Computed values

crystal; symmetry; case; method; remark; result
trigonal Zr2Mn; P-3m1; -; r²SCAN; -; mean spins by Hirshfeld partitioning (Mn) 3.64 μB
Hf2AlC MAX phase; -; neutral missing Hf atom, Hf-rich chemical potentials; r²SCAN; -; unrelaxed formation energy 6.08 eV
BaAu2Al3; Cmcm; 197Au Mössbauer spectrum; r²SCAN; -; "quadrupole splitting (Au) -0.67 mm/s; field gradient Vzz (Au) -6.19 ×10²¹ V/m²; field gradient's asymmetry (Au) 0.40"
α-CaAlF5; C2/c; Ti on Al's site, in the growth that favours it most; r²SCAN with HSE06 band edges; -; formation energy with Fermi level in mid gap -0.04 eV
monoclinic Na2GeIr2S6; C2/m; 193Ir Mössbauer spectrum; r²SCAN; -; "quadrupole splitting (Ir) 1.22 mm/s; field gradient Vzz (Ir) 7.78 ×10²¹ V/m²; field gradient's asymmetry (Ir) 0.29"
tetragonal PtAgAu6; P4/mmm; -; r²SCAN; -; "field gradient Vzz (Pt) 1.39 ×10²¹ V/m²; field gradient's asymmetry (Pt) 0.00"
IrY on amorphous SiO2; -; -; r²SCAN; a learned potential made the glass; unrelaxed work of separation 1.717 J/m²
fibrous red P; -; electrons; r²SCAN+SOC; -; Seebeck coefficient at 600 K (doping 1e+21 per cm³) -124 μV/K